Calculations on V_O near the interface of m-HfO2 (001) over amorphous SiO2 (d = 3.5 Å from interface 2 into the monoclinic HfO2 layer, site with 3 Hf nearest neighbours) with HISS (remark: one site in one model; shallow levels aren't counted; the defect moves or rebonds away from this site; a nearby site is lower; a lower state of another sort isn't counted) yield a lowest-formation-energy charge state at the VBM of monoclinic HfO2 of 2 e and a most stable charge state with the Fermi level at the conduction-band minimum of monoclinic HfO2 of -2 e.